GeCl4 adsorbed on dehydrated surface of amorphous SiO2 bearing strained, exposed Si centers and 1.4 free OH groups per square nanometer (1.45 nm² cell) was studied in r2SCAN+rVV10 (remark: one patch of a glass that a learned potential made; the slab has a lower form), where its change in the cell's dipole moment on adsorption (positive if its positive end points outward) equals 0.05 e Å, its zero-point correction to the adsorption energy equals 0.02 eV and its harmonic entropy of adsorption (250 °C, 1 bar) equals -153 J/(mol K).